* Sc4GaTe2Se (space group P2/m), neutral Te_{i} center, 32-site supercell, all Δμ = 0 relative to the elemental phases: PBEsol (remark: doubtful: a label or description may not fit the structure that was computed) defect formation energy 1.76 eV
* Cd7Se6Te (space group R3m), neutral V_{Se} center (site 1 of 6), 42-site supercell, all Δμ = 0 relative to the elemental phases: PBEsol defect formation energy 2.58 eV
* Sc3AgAl3Ge2 (space group P31m), neutral V_{Al} center, 27-site supercell, all Δμ = 0 relative to the elemental phases: r²SCAN+SOC defect formation energy 0.82 eV
* SrCa3Zn (space group Cm), neutral V_{Ca} center (site 3 of 6), 30-site supercell, all Δμ = 0 relative to the elemental phases: r²SCAN+SOC (remark: doubtful: it includes the strain energy of another functional's geometry) defect formation energy 1.06 eV
* Pt5Se9Te (space group P3m1), neutral Te_{i} center, 45-site supercell, all Δμ = 0 relative to the elemental phases: optB88-vdW (remark: doubtful: it includes the strain energy of another functional's geometry) defect formation energy 3.19 eV
* Nb2Ru3In (space group P4/mmm), neutral Ru_{In} center, 24-site supercell, all Δμ = 0 relative to the elemental phases: BEEF-vdW (remark: doubtful: it includes the strain energy of another functional's geometry) defect formation energy 1.61 eV
* La2Pt5Zn5 (space group Pmmm), neutral V_{La} center (next to 10 Pt and 8 Zn), 24-site supercell, all Δμ = 0 relative to the elemental phases: BEEF-vdW (remark: doubtful: it includes the strain energy of another functional's geometry) defect formation energy 4.20 eV
* K6CdTe4 (space group P63mc), neutral V_{Cd} center, 44-site supercell, all Δμ = 0 relative to the elemental phases: SOGGA (remark: doubtful: it includes the strain energy of another functional's geometry) defect formation energy 3.29 eV
* Ca2MgPt4Ge3 (space group C222), neutral Ca vacancy, 30-atom cell, from the pure elements: MACE-MPA-0 (machine-learned potential) (remark: doubtful) defect formation energy 3.00 eV
* NbW3Se5Te3 (space group P3m1), neutral Li interstitial, 36-atom cell, from the pure elements: HSE06 (remark: doubtful: it includes the strain energy of another functional's geometry) defect formation energy -0.85 eV
* Zr2PtGa3 (space group P63/mmc), neutral V_{Zr} center, 36-site supercell, all Δμ = 0 relative to the elemental phases: optB88-vdW (remark: doubtful: it includes the strain energy of another functional's geometry) defect formation energy 1.84 eV
* HgZn5Te6 (space group P-4m2), neutral V_{Te} center (site 2 of 3), 24-site supercell, all Δμ = 0 relative to the elemental phases: PBEsol defect formation energy 2.74 eV
* NbW3MoC5 (space group P3m1), neutral V_{C} center (site 3 of 5), 40-site supercell, all Δμ = 0 relative to the elemental phases: HSE06 (remark: doubtful: it includes the strain energy of another functional's geometry) defect formation energy 2.66 eV
* La5Sn2O12 (space group C2/m), neutral V_{O} center (site 1 of 4), 38-site supercell, all Δμ = 0 relative to the elemental phases: LDA (remark: doubtful: it includes the strain energy of another functional's geometry) defect formation energy 0.86 eV
* Zr2AuAl3 (space group R-3m), neutral V_{Au} center, 48-site supercell, all Δμ = 0 relative to the elemental phases: PBEsol defect formation energy 2.99 eV
* Hf2Ti2VN5 (space group R-3m), neutral v_{V} center, 40-site supercell, all Δμ = 0 relative to the elemental phases: r²SCAN-L (remark: doubtful: it includes the strain energy of another functional's geometry) defect formation energy 1.40 eV
* RuCuAl4 (space group I4/mmm), neutral Al_{Ru} center, 24-site supercell, all Δμ = 0 relative to the elemental phases: PET-OMat-S (machine-learned potential) defect formation energy 2.69 eV
* Cs2LiYI6 (space group Fm-3m), neutral Y-on-Li antisite, 40-atom cell, from the pure elements: r²SCAN+D3(BJ) (remark: doubtful: it includes the strain energy of another functional's geometry) defect formation energy 1.91 eV
* brownmillerite Sr2MnGaO5, neutral V_{Mn} center, 36-site supercell, all Δμ = 0 relative to the elemental phases: HSE06 (remark: doubtful: it includes the strain energy of another functional's geometry) defect formation energy 6.67 eV
* In6GaP5As2 (space group Cm), neutral V_{In} center (site 3 of 6), 42-site supercell, all Δμ = 0 relative to the elemental phases: r²SCAN+D3(BJ) (remark: doubtful) defect formation energy 3.49 eV
* Hf3Zr2S9Se (space group P3m1), neutral Se interstitial, 45-atom cell, from the pure elements: HSE06+D3(BJ) (remark: doubtful: it includes the strain energy of another functional's geometry) defect formation energy 1.26 eV
* Fe2ZnAl (space group P4/mmm), neutral Zn-on-Al antisite, 32-atom cell, from the pure elements: HSE06 (remark: doubtful: it includes the strain energy of another functional's geometry) defect formation energy 0.35 eV
* PtPd8As2 (space group P-1), neutral V_{As} center, 33-site supercell, all Δμ = 0 relative to the elemental phases: r²SCAN defect formation energy 2.01 eV
* V2Ni9Ge (space group P4/mmm), neutral v_{V} center, 48-site supercell, all Δμ = 0 relative to the elemental phases: r²SCAN+rVV10 (remark: doubtful: it includes the strain energy of another functional's geometry) defect formation energy 1.43 eV
* MgCd6ZnSe8 (space group I-4m2), neutral Zn_{Cd} center, 32-site supercell, all Δμ = 0 relative to the elemental phases: vdW-DF3-opt2 (remark: doubtful: it includes the strain energy of another functional's geometry) defect formation energy -0.14 eV
* SrNbO3 (space group R-3c), neutral V_{Sr} center, 40-site supercell, all Δμ = 0 relative to the elemental phases: MS-B86bl (remark: doubtful: it includes the strain energy of another functional's geometry) defect formation energy 1.35 eV
* Zr2AgIn (space group I4/mmm), neutral Zr_{In} center, 32-site supercell, all Δμ = 0 relative to the elemental phases: PBEsol defect formation energy 1.26 eV
* Hf3ZrS2Se6 (space group P1), neutral V_{Se} center (site 4 of 4), 36-site supercell, all Δμ = 0 relative to the elemental phases: rVV10 (remark: doubtful: it relaxed to a cell whose proportions differ from the given one's by over 8%) defect formation energy 2.95 eV
* HfPtSi (space group P21/m), neutral V_{Pt} center (next to 6 Hf, 2 Pt and 4 Si), 36-site supercell, all Δμ = 0 relative to the elemental phases: r²SCAN defect formation energy 2.99 eV
* Mg3PdGa2Al3 (space group P31m), neutral V_{Al} center, 27-site supercell, all Δμ = 0 relative to the elemental phases: HSE06 (remark: doubtful: it includes the strain energy of another functional's geometry) defect formation energy 1.53 eV
* Hg2Sb2O7 (space group Fd-3m), neutral Sb vacancy, 44-atom cell, from the pure elements: PBEsol (remark: doubtful: a missing or small moment may come from starting with too little spin, or none) defect formation energy 11.94 eV
* Nb2Ni3Si Laves phase, neutral Nb_{Ni} center, 36-site supercell, all Δμ = 0 relative to the elemental phases: r²SCAN defect formation energy 0.75 eV